Calculated properties

B2GP-PLYP-D3(BJ)//ωB97X-D3(BJ) run on gas-phase ion-pair formation e⁻ + TiCl(OMe) → Ti(OMe)⁺ + Cl⁻ + e⁻ (remark: not checked against measurements) finished: reaction threshold energy from thermochemistry at 0 K = 7.85 eV
ωB97M-V//ωB97X-D3(BJ) run on dissociative attachment of a free electron to MoSCl (gas phase, products MoS⁻ and Cl) (remark: not checked against measurements) finished: reaction threshold energy from thermochemistry at 0 K = 2.90 eV
CCSD(T)//ωB97X-D3(BJ) run on process SiHClBrI(g) + e⁻ → SiHClBr(g) + I⁺(g) + 2e⁻ (remark: not checked against measurements) finished: reaction threshold energy from thermochemistry at 0 K = 13.32 eV
PBE0-D3(BJ)//ωB97X-D3(BJ) run on gas-phase dissociative ionization e⁻ + SiF3(OPh) → SiF2(OPh) + F⁺ + 2 e⁻ (remark: not checked against measurements) finished: reaction threshold energy from thermochemistry at 0 K = 24.17 eV
PBE0-D3(BJ)//ωB97X-D3(BJ) run on H⁻ production by DEA to gas-phase RuHF with RuF as the neutral fragment (remark: not checked against measurements; a ground state's spin is unsure) finished: reaction threshold energy from thermochemistry at 0 K = 2.09 eV
ωB97M-V//ωB97X-D3(BJ) run on gas-phase dissociative ionization e⁻ + BF3(py) → BF3⁺ + pyridine + 2 e⁻, py: pyridine (remark: not checked against measurements) finished: reaction threshold energy from thermochemistry at 0 K = 16.22 eV
PBE0-D3(BJ)//ωB97X-D3(BJ) run on gas-phase dissociative electron attachment e⁻ + Se(vinyl)2 → Se(vinyl)⁻ + C2H3 (remark: not checked against measurements) finished: reaction threshold energy from thermochemistry at 0 K = 0.99 eV
CCSD(T)//ωB97X-D3(BJ) run on the gas-phase ion-pair formation e⁻ + CFBrI → CFI⁺ + Br⁻ + e⁻ (remark: not checked against measurements) finished: reaction threshold energy from thermochemistry at 0 K = 8.02 eV
r²SCAN-D4//ωB97X-D3(BJ) run on gas-phase dissociative electron attachment e⁻ + TaCl3(NEtMe) → TaCl2(NEtMe)⁻ + Cl (remark: not checked against measurements; a ground state's spin is unsure) finished: reaction threshold energy from thermochemistry at 0 K = 4.00 eV
r²SCAN-D4//ωB97X-D3(BJ) run on gas-phase dissociative electron attachment e⁻ + Ru(EtCp)2 → Ru(EtCp)⁻ + EtCp (remark: not checked against measurements; a ground state's spin is unsure) finished: reaction threshold energy from thermochemistry at 0 K = 5.15 eV
r²SCAN-D4//ωB97X-D3(BJ) run on the gas-phase dissociative electron attachment e⁻ + HfCpCl → HfCl⁻ + Cp (remark: not checked against measurements; a ground state's spin is unsure) finished: reaction threshold energy from thermochemistry at 0 K = 4.12 eV
ωB97M-V//ωB97X-D3(BJ) run on gas-phase ion-pair formation e⁻ + SiCl2(NEtMe) → SiCl2⁻ + NEtMe⁺ (rearranged) + e⁻ (remark: not checked against measurements) finished: reaction threshold energy from thermochemistry at 0 K = 6.21 eV
ωB97M-V//ωB97X-D3(BJ) run on gas-phase dissociative electron attachment e⁻ + HfCl(OMe)2 → HfCl(OMe) + OCH3⁻ (remark: not checked against measurements; the spin-orbit correction may lower a closed shell slightly too much) finished: reaction threshold energy from thermochemistry at 0 K = 3.43 eV
r²SCAN-D4//ωB97X-D3(BJ) run on gas-phase ion-pair formation e⁻ + Ir(acac)3 → Ir(acac)2⁺ + acac⁻ + e⁻, acac: acetylacetonato (remark: not checked against measurements; an electronic state is unsure) finished: reaction threshold energy from thermochemistry at 0 K = 7.22 eV
PBE0-D3(BJ)//ωB97X-D3(BJ) run on gas-phase ion-pair formation e⁻ + SiH2(NEt2)2 → SiH2(NEt2)⁻ + NEt2⁺ (rearranged) + e⁻ (remark: not checked against measurements) finished: reaction threshold energy from thermochemistry at 0 K = 7.89 eV
r²SCAN-D4//ωB97X-D3(BJ) run on the gas-phase dissociative ionization e⁻ + MoCl5 → MoCl4 + Cl⁺ + 2 e⁻ (remark: not checked against measurements) finished: reaction threshold energy from thermochemistry at 0 K = 15.10 eV
ωB97M-V//ωB97X-D3(BJ) run on reaction TaCl(OH)(g) + e⁻ → Ta(OH)⁺(g) + Cl(g) + 2e⁻ (remark: not checked against measurements; a ground state's spin is unsure) finished: reaction threshold energy from thermochemistry at 0 K = 11.97 eV
r²SCAN-D4//ωB97X-D3(BJ) run on CO⁺ + Co(SiH3) + 2e⁻ fragmentation channel of gas-phase Co(SiH3)(CO) under electron impact (remark: not checked against measurements) finished: reaction threshold energy from thermochemistry at 0 K = 15.55 eV
ωB97M-V//ωB97X-D3(BJ) run on the gas-phase dissociative ionization e⁻ + Ga(iPr) → Ga⁺ + iPr + 2 e⁻ (remark: not checked against measurements) finished: reaction threshold energy from thermochemistry at 0 K = 8.12 eV
CCSD(T)//ωB97X-D3(BJ) run on gas-phase dissociative electron attachment e⁻ + AlMe2(SMe) → AlMe2 + SMe⁻ (remark: not checked against measurements) finished: reaction threshold energy from thermochemistry at 0 K = 2.17 eV
CCSD(T)//ωB97X-D3(BJ) run on the gas-phase dissociative electron attachment e⁻ + PH(OMe) → P(OMe)⁻ + H (remark: not checked against measurements) finished: reaction threshold energy from thermochemistry at 0 K = 2.44 eV
PBE0-D3(BJ)//ωB97X-D3(BJ) run on gas-phase dissociative electron attachment e⁻ + PCl2(NHtBu) → PCl2⁻ + NHtBu (remark: not checked against measurements) finished: reaction threshold energy from thermochemistry at 0 K = 1.71 eV
r²SCAN-D4//ωB97X-D3(BJ) run on gas-phase dissociative electron attachment e⁻ + W(O)Me2 → WMe2 + O⁻ (remark: not checked against measurements; a ground state's spin is unsure) finished: reaction threshold energy from thermochemistry at 0 K = 6.24 eV
B2GP-PLYP-D3(BJ)//ωB97X-D3(BJ) run on gas-phase ion-pair formation e⁻ + tmeda → (CH3)2NCHCH2N(CH3)2⁺ + H⁻ + e⁻, parent molecule: tetramethylethylenediamine (remark: not checked against measurements) finished: reaction threshold energy from thermochemistry at 0 K = 8.26 eV